Calculated properties

Within RPBE at r2SCAN's lattice, N on O's site next to Sc on Hf's site in HfO2 in Pca21 (charge +2, at a 3-fold site of O, C1 symmetry) is found to have a mean distance from N to 2 O neighbours (for the defect's N) of 1.475 Å.

The N–Ga complex (N(O)–Ga(Al)) in α-Al₂O₃ (charge state +3, C1 symmetry) was studied in RPBE at r2SCAN's lattice, where its mean distance from N to 2 O neighbours (for the defect's N) equals 1.506 Å.